DFT results

With r2SCAN+rVV10, we obtain for Nb₂ReSe₄Te₂ (space group P3m1, trigonal) an enthalpy of formation of -0.60 eV per atom.
With MACE-MPA-0 (machine-learned potential), we obtain for Tl₂MgH₄ (space group I4/mmm, tetragonal) an enthalpy of formation of 0.11 eV per atom.
Calculations on Li₇Cu (space group C2/m, monoclinic) with MS-PBEl (remark: doubtful: it includes the strain energy of another functional's geometry) yield an enthalpy of formation of 0.02 eV per atom.
Calculations on Ni₂TiO₄ (nickel orthotitanate) (space group Fd-3m, cubic) with r2SCAN yield an enthalpy of formation of -2.14 eV per atom.